RPBE on r²SCAN+rVV10 geometries run on shorted FeCAP made of (001)-oriented Pca21 HfO2 and (111)-oriented, titanium-terminated TiN electrodes, 8 cation planes thick, rock-salt TiN strained to fit the film, abrupt single-domain model, polarization counted from cubic fluorite, with 1/2 O removed and 1/2 N added for each outermost cation at its top interface, polarized away from the top interface (remark: not checked against measurements) finished: out-of-plane E-field in the film (negative if depolarizing) = -1.5 MV/cm
PBEsol on r²SCAN+rVV10 geometries run on short-circuited Mo(110)/Hf0.5Zr0.5O2(001)/Mo(110) capacitor with a polar Pca2_1 film, 8 cation planes thick, ordered alloy, bcc Mo strained to fit the film, abrupt single-domain model, polarization counted from cubic fluorite, with V in place of all the outermost cations and 1/2 O added for each outermost cation at its top interface, polarized toward the top interface (remark: not checked against measurements; sensitive to spin) finished: out-of-plane E-field in the film (negative if depolarizing) = 3.3 MV/cm
r²SCAN+rVV10 run on a shorted capacitor of polar (Pca21) Hf0.5Zr0.5O2 (111) between Rh(111) electrodes, 6 cation planes thick, ordered alloy, fcc Rh strained to fit the film, abrupt single-domain model, polarization counted from cubic fluorite, with 1 O added for each outermost cation at its top interface, polarized toward the top interface (remark: not checked against measurements) finished: out-of-plane E-field in the film (negative if depolarizing) = 5.3 MV/cm
PBEsol on r²SCAN+rVV10 geometries run on wurtzite Al0.67Sc0.33N(0001) capacitor with short-circuited Pt(111) electrodes, 8 cation planes, ordered alloy with zigzag chains of the minority cation, fcc Pt strained to the film, abrupt single-domain model, all outermost cations at the top interface replaced by Sc, polarization pointing away from the top interface (remark: not checked against measurements) finished: out-of-plane E-field in the film (negative if depolarizing) = -0.9 MV/cm
LDA on r²SCAN+rVV10 geometries run on shorted FeCAP made of (001)-oriented Pca21 Hf0.5Zr0.5O2 and (111)-oriented, nitrogen-terminated TiN electrodes, 8-cation-plane film, ordered alloy, TiN (rock salt) strained in-plane to the film, abrupt interfaces, single domain, P referenced to cubic fluorite, top interface short of 1/2 O per outermost cation, P pointing away from the top interface (remark: not checked against measurements) finished: out-of-plane E-field in the film (negative if depolarizing) = 10.0 MV/cm
LDA on r²SCAN+rVV10 geometries run on tetragonal P4mm KNbO3(001) ferroelectric capacitor with Pt(001) electrodes under short-circuit boundary conditions, NbO2-terminated bottom, KO-terminated top, 16 cation monolayers, fcc Pt electrodes strained to match the film, abrupt single-domain supercell, polarization pointing toward the top electrode (remark: not checked against measurements; a band edge is near the Fermi level in r2SCAN+rVV10, so carriers may spill into the film) finished: out-of-plane E-field in the film (negative if depolarizing) = -0.2 MV/cm
r²SCAN+rVV10 run on wurtzite Al0.67Sc0.33N(0001) capacitor with short-circuited Nb(111) electrodes, 8 cation layers thick, ordered alloy with zigzag minority-cation chains, bcc Nb strained to match the film, abrupt interfaces, single domain (remark: not checked against measurements; the electrode is strained by up to 5.3%) finished: out-of-plane E-field in the film (negative if depolarizing) = -1.2 MV/cm
r²SCAN+rVV10 run on short-circuited W(110)/ZrO2(001)/W(110) capacitor with a polar Pca2_1 film, 8 cation planes thick, bcc W strained to fit the film, abrupt single-domain model, polarization counted from cubic fluorite, with 1 O added for each outermost cation at its top interface, polarized away from the top interface (remark: not checked against measurements) finished: out-of-plane E-field in the film (negative if depolarizing) = 0.1 MV/cm